Simulation summary

monoclinic Sr4GeTeI2 [P2/m, No. 10], -3% strain applied along the [100] axis by PBEsol → strain energy 3.934 meV/atom, uniaxial stress (+ tensile, − compressive) -1.119 GPa
trigonal SnGeSi [P-3m1, No. 164], +4.5% isotropic strain within the (0001) plane by PET-OMAD-S (machine-learned potential) → volume per atom 27.0 Å^3/atom